Calculated properties

amorphous oxide with a metal composition of In:Ga:Zn = 3:1:1, O atom (neighbours In at 2.12 Å (which has 5 O), In at 2.21 Å (4 O), In at 2.23 Å (6 O), In at 2.24 Å (6 O); 2.43 Å from the defect) at an O vacancy holding one H (charge 0; as H on metal; the missing O was bonded to 2 In, 1 Ga and 1 Zn; nearest metals In at 2.0 Å, In at 2.1 Å, In at 2.5 Å, Zn at 2.6 Å and Ga at 3.2 Å) by HSE06 on r2SCAN geometries (remark: not checked against measurements; a learned potential made the glass; this form is never the stable one in HSE06) => Fermi contact coupling A_iso of ¹⁷O -61.3 MHz, ¹⁷O hyperfine coupling Axx (smallest-magnitude principal value) -48.0 MHz, ¹⁷O hyperfine coupling Ayy (intermediate-magnitude principal value) -48.1 MHz, largest-magnitude principal value of the ¹⁷O hyperfine tensor -87.8 MHz
gas-phase reaction Ti(C5Me5)(OMe)3 + HF → TiF(OMe)3 + C5Me5H by PBE0-D3(BJ) => size of the imaginary frequency along the reaction coordinate at the transition state 632 cm⁻¹, RTS(F-H) for bond breaking 1.141 angstrom, RTS(Ti-C) for bond breaking 3.427 angstrom, transition-state C-H bond length (bond being formed) 1.393 angstrom, transition-state Ti-F bond length (bond being formed) 2.090 angstrom
fluorinated α-Al2O3(0001) (15.3 bridging F/nm²) after adsorption of 4.4 HF/nm², 1.37 nm² cell by r2SCAN+rVV10 (remark: a rebuilt layer, which a real surface needn't reach) => change in vacuum level on surface modification, aligned to the potential in the slab interior -0.32 eV
amorphous InGaZnO4, O atom (neighbours Ga at 1.85 Å (which has 4 O), Ga at 1.86 Å (4 O), Zn at 2.00 Å (4 O); 2.83 Å from the defect) at an O vacancy (charge +2; the missing O was bonded to 1 In and 2 Ga; nearest metals In at 2.1 Å, Ga at 2.6 Å, Ga at 2.7 Å, Ga at 2.8 Å and Zn at 3.0 Å) by r2SCAN ΔSCF (remark: not checked against measurements; a learned potential made the glass; includes a lasting rearrangement of the glass; without the cell's charged background, about 0.2 eV higher per unit of positive charge) => ΔBE(O 1s) relative to the O mean in the defect-free film 0.44 eV
silicon (Si) (space group Fd-3m), screw-oriented perfect dislocation, Burgers vector 1/2⟨110⟩, line along ⟨110⟩, lowest core structure found, dipole array with cores 19 Å apart by r²SCAN (remark: not checked against measurements; a split core, whose energy depends on the cell; the lowest core is split in two, so its energy depends on the cell) => dislocation core energy per unit length (core radius rc = b) 0.341 eV/Å, dislocation energy per unit length, including core and elastic contributions 0.849 eV/Å
aqueous [CrF4(OH)(H2O)]²⁻ ion, octahedral, quartet by ωB97M-V/SMD//B3LYP-D4 with no outer waters => smallest Cr–F Wiberg bond index (WBI) 0.39, max Wiberg BO for Cr–F bonds 0.40, bond order between chromium and coordinated OH⁻ from Wiberg analysis 0.54, Wiberg bond index (WBI) of the Cr–water bond 0.20
amorphous SiO2 with a surface Si-CH3 density of 4.1 nm⁻², surface C atom (bonded to 3 H, and to O of the adsorbate; 0.1 Å below the adsorbate-free surface's top heavy atom) beside reacted H2O2 (split into OH (on Si) and CH4O (with CH3 from the slab, with no bond to the surface)), coverage 0.69 per nm² by r2SCAN+rVV10 (remark: one small patch, and a learned potential made the glass; other products may be lower) => bond distance R(C–H) 1.09 angstrom, r(C_surf–O_ads) 1.43 angstrom
amorphous oxide with a metal composition of In:Ga:Zn = 3:1:2, O atom (bonded to 3 In and 1 Zn at 2.14 to 2.21 Å), defect-free, quenched sample 4 by HSE06 on r2SCAN geometries (remark: such values missed their lab check; a learned potential made the glass) => ¹⁷O quadrupole coupling C_Q (eQV_zz/h) -2.92 MHz
β-silicon nitride, silicon-site boron, in its lowest form at each charge by HSE06 (remark: the supercell may bias an open shell's anisotropy; not checked against measurements) => slope of the defect formation energy versus biaxial strain in the (001) plane (tensile positive) for charge state 0 97 meV/%, dE_f/dε for uniaxial stress ∥ [100] (ε > 0 in tension, q = 0, min. over orientations) 18 meV/%, dE_f/dε for uniaxial stress ∥ [100] (ε > 0 in tension, q = 0, max. over orientations) 35 meV/%
gas-phase dissociative electron attachment e⁻ + GaF3(SMe2) → GaF3⁻ + Me2S by r2SCAN-D4//ωB97X-D3(BJ) (remark: not checked against measurements) => 0 K thermochemical threshold energy -0.52 eV
polar orthorhombic (Pca21) Hf0.5Zr0.5O2 with Zn on 3.12% of the cation sites and compensating vacancies on 1.56% of the O sites, stress-free, one quasi-random Zr16Hf15ZnO63 cell by HSE06 (remark: not checked against measurements) => a-axis lattice constant 5.251 angstrom, unit-cell dimension along the b axis 5.045 angstrom, lattice constant c 5.084 angstrom
cyclo[C(CH(CH3)2)CHCHC(CH3)(O)CHCH]* on Ru(10-15) by rev-vdW-DF2 => nearest-neighbour C_ads–Ru_surf distance 2.13 angstrom, nearest-neighbour O_ads–Ru_surf distance 2.04 angstrom, longest C–C bond in the adsorbed species 1.54 angstrom, intra-adsorbate C–O bond length 1.44 angstrom
YAG (YAG), aluminum-site antimony, on the 16a site with 6 O neighbours at a mean 1.92 Å by HSE06 (remark: the host's gap may be too narrow) => ε(2+/0) − Ev 4.14 eV, Ec − ε(2+/0) 2.16 eV
bare platinum(111), reaction Hf(NMe2)4 → Hf(NMe2)3* + NMe2* (Hf(NMe2)4 = tetrakis(dimethylamido)hafnium) at a full inhibitor layer of aniline (bound by aniline → aniline*; 1.8 per nm²), 1.67 nm² cell by rev-vdW-DF2//r2SCAN+rVV10 (remark: not checked against measurements; other bonds change too; the inhibitors move aside, over an unknown barrier) => E(adsorbed products) − E(separated reactants) -0.44 eV
gaseous GeBrI⁻, doublet, anion of: bromoiodogermylene by ωB97X-D3(BJ) => interatomic distance d(Ge-Br) 2.461 angstrom, interatomic distance d(Ge-I) 2.658 angstrom, Br-Ge-I bond angle 98 degrees
step HI* + Cl* → HCl* + I* on the (0001) facet of Co by RPBE//rev-vdW-DF2 => activation barrier from reactants adsorbed at infinite separation 0.07 eV
strontium-doped ZrO2 in the polar Pca2_1 phase, Sr on 3.12% of cation sites with compensating V_O on 1.56% of O sites, stress-free, one quasi-random Zr31SrO63 cell, uniform polarization reversal with oxygen crossing the cation planes, through Pbcm by LDA (remark: the same calculation in r2SCAN+rVV10 missed its lab check; real films switch at far lower fields) => theoretical intrinsic coercivity from the steepest slope of the polarization-reversal path, forward 15.3 MV/cm, intrinsic coercive field for backward switching, from the steepest slope of the energy path 15.3 MV/cm
hexagonal SiC (4H, P6₃mc) with 1.3×10²¹ N atoms/cm³ occupying 2.78% of the C positions, periodic array of neutral dopants, site beside 4 Si (hexagonal), at the undoped r2SCAN lattice, site symmetry 3m, no spin-orbit coupling by HSE06 on r2SCAN geometries (remark: not checked against measurements; another form is close in energy, and other methods may prefer it) => VBM shift upon doping, with host-core alignment -0.055 eV, VBM spectral weight 96 %, projection of the VBM state onto N 0.7 %, doping-induced conduction band edge shift (aligned at the host cores) -0.058 eV, unfolded weight at the conduction band edge Ec 100 %, N share of the CB edge 1.1 %
V_O–2H complex near the interface of a-Al2O3 on a-InGa3Zn2O8, 1.1 Å into the amorphous InGa3Zn2O8 from interface 1 by r²SCAN (remark: one site in one model; a lower structure may be missing; the passivant doesn't stay bonded at the defect; includes a wider rearrangement of the stack; not checked against measurements) => H binding energy, positive when bound, referenced to 2 separate H_i 5.5 Å into a-InGa3Zn2O8, EF at the VBM of a-InGa3Zn2O8 -1.41 eV, Eb (positive = bound) vs. 2 isolated interstitial H atoms 5.5 Å into a-InGa3Zn2O8, EF at midgap of a-InGa3Zn2O8 -1.41 eV
a-SiCN:H (21 at.% H, Si46N32C26H28), reaction Si-N + HF → Si-F + H-N of one molecule with one Si-N bond, at one 1.73 Å bond picked as typical, with the attacked Si bonded to 2 N and 2 C, and the leaving N to 3 Si at angles of 121° and 122° to the bond by r2SCAN+rVV10 (remark: this method missed its lab check on reaction energies; the glass is a bond-switching model; this glass's gap and easiest reactions may be those of defects; the attacked bond doesn't fully break) => ΔEr with respect to the isolated gas molecule and the empty glass host (exothermic if < 0) 0.75 eV
niobium trialuminide (Al3Nb) (space group I4/mmm), 0.2 at.% excess Al, D022 structure by PBEsol + transition-state theory with r2SCAN vibrations (remark: the same calculation in r2SCAN missed its lab check on diffusion in compounds; leaves out a mechanism that could be faster; a lower path may exist) => local Arrhenius slope −kB ∂ln D/∂(1/T) at 300 °C for net-transport, non-tracer D of whole formula units within the basal plane 4.36 eV, base-10 logarithm of the in-plane (basal) formula-unit diffusion coefficient for net, non-tracer transport, in cm²/s, at 100 °C -60.1, base-10 logarithm of the in-plane (basal) formula-unit diffusion coefficient for net, non-tracer transport, in cm²/s, at 300 °C -39.6, base-10 logarithm of the in-plane (basal) formula-unit diffusion coefficient for net, non-tracer transport, in cm²/s, at 400 °C -33.9
amorphous oxide with a metal composition of In:Ga:Zn = 2:2:1, Ga atom (bonded to 4 O; 2.91 Å from the defect) at interstitial H (charge -1; as a hydroxyl; nearest metals Ga at 2.4 Å, Zn at 2.6 Å, Zn at 2.6 Å, In at 2.8 Å and Ga at 2.9 Å) by LAK on r2SCAN geometries (remark: such values missed their lab check; a learned potential made the glass; it may ionize in a larger cell; metals trap two of the electrons, and in HSE06 such forms are almost never as stable as charge +1) => ⁷¹Ga NMR quadrupolar coupling parameter C_Q 3.4 MHz
oxygen vacancy near the a-Al2O3/a-In3GaZn2O8 interface, 1.4 Å into the amorphous Al2O3 from interface 2, total charge 0, reaction: the O vacancy + H2 → 2 H on its cations by r²SCAN (remark: one path at one site in one model; the reactants have a lower arrangement; only H's modes are counted; not checked against measurements) => ZPE correction to the forward barrier (H) -0.076 eV, ΔZPE of the forward barrier for D -0.054 eV, ZPE correction to the reverse activation energy (H) -0.079 eV, ΔE_ZPE,rev (D) -0.056 eV, reaction ZPE change, products minus reactants, with ¹H 0.003 eV, reaction-energy shift from zero-point motion for ²H 0.002 eV
amorphous oxide with a metal composition of In:Ga:Zn = 2:1:1, O atom (bonded to 1 In and 3 Zn; 3.91 Å from the defect) at interstitial H (charge +1; as a hydroxyl; nearest metals Zn at 2.5 Å, Ga at 2.5 Å, In at 2.6 Å, Ga at 2.7 Å and In at 2.8 Å) by HSE06 on r2SCAN geometries (remark: such values missed their lab check; a learned potential made the glass; the sign means little, as η is near 1) => ¹⁷O quadrupole coupling C_Q (eQV_zz/h) 2.75 MHz
cleavage of hydrogen from surface-bound HCO, with CO and H both staying adsorbed, on θ-CuAl2(001) terminated by aluminum by rev-vdW-DF2 (remark: this method missed its lab check) => forward activation barrier from the adsorbed reactant 1.61 eV
Lu1 Ni4 P2 (space group P42/mnm), r2SCAN structure by PBEsol => ρ₀λ product along a (constant mean free path approximation) 20.1 ×10⁻¹⁶ Ω m², c-axis ρ₀λ figure of merit in the constant-mean-free-path approximation 12.4 ×10⁻¹⁶ Ω m², resistivity × mean free path (constant MFP, based on direction-averaged conductivity) 16.7 ×10⁻¹⁶ Ω m²
TiN(111), with a full layer of NH in the places of the next N, etch step *Ti + *NH2 + HF(g) → *Ti-F + NH3(g) (HF turning NH2 into NH3; once the site has reacted with 1 HF), 0.93 nm² cell by transition-state theory on RPBE//r2SCAN+rVV10 (remark: not checked against measurements; the products lie above the transition state) => lg(r/s⁻¹) per free surface site at 25 °C, starting from the gas at a pressure of 1 Torr -0.5, lg(r/s⁻¹) per free surface site at 250 °C, starting from the gas at a pressure of 1 Torr 0.7, lg(r/s⁻¹) per free surface site at 600 °C, starting from the gas at a pressure of 1 Torr 1.4, log10 of the surface reaction rate constant in s⁻¹ at 25 °C, from the adsorbed state 5.6, log10 of the surface reaction rate constant in s⁻¹ at 250 °C, from the adsorbed state 8.2
Y + Tl system (two neutral atoms in free space), lowest electronic state found, spin-unrestricted by scalar-relativistic r2SCAN => number of excess majority-spin electrons at a distance of 0.35 Å 0.00, number of excess majority-spin electrons at a distance of 0.4 Å 4, number of excess majority-spin electrons at a distance of 0.45 Å 6, number of excess majority-spin electrons at a distance of 0.5 Å 4, number of excess majority-spin electrons at a distance of 0.6 Å 4, number of excess majority-spin electrons at a distance of 0.7 Å 2
the reaction Al(iPr-amd)Cl* → AlCl* + iPr-amd* on Al/Ni-terminated NiAl(110), iPr-amd: N,N'-diisopropylacetamidinate by optB88-vdW//rev-vdW-DF2 (remark: this method puts whole depositions too far uphill) => reaction energy with each species adsorbed separately 0.65 eV
Be12 Ta1 (space group I4/mmm), r2SCAN structure by r2SCAN with spin–orbit coupling + Boltzmann transport with a constant mean free path (remark: not checked against measurements) => transverse ordinary magnetoresistance Δρ/ρ0 (three-axis mean, B × mean free path = 100 T·nm) 2.0 %, transverse ordinary magnetoresistance Δρ/ρ0 (three-axis mean, B × mean free path = 1000 T·nm) 45 %, orbital contribution to the longitudinal magnetoresistance at Bλ = 100 T nm, averaged over x, y and z 0.85 %, orbital contribution to the longitudinal magnetoresistance at Bλ = 1000 T nm, averaged over x, y and z 25 %
pentatitanium trisilicide (Ti5Si3) (space group P63/mcm), vacancy-mediated migration of copper, on Ti's site, paired with a vacancy of Ti by r²SCAN => m_Cu, lowest-energy state 0.01 μ_B, ΔV_rel (ground state) -11.0 Å³, nearest copper-silicon separation in the lowest-energy state 2.56 angstrom, nearest copper-titanium separation in the lowest-energy state 2.59 angstrom
cubic gallium arsenide, arsenic on the gallium site, net spin 1 μB at charge +1 and 0 μB at charge 0 by DD-r2SCAN (remark: this level is far from its measurements; such values missed their lab check) => vertical PL energy, conduction band electron captured by the defect at q = +1 0.41 eV, vertical photoionization energy for electron emission from charge state 0 0.65 eV, vertical transition energy for radiative hole capture, initial charge state 0 0.70 eV, vertical excitation energy from the VBM to the defect level, initial charge state +1 0.94 eV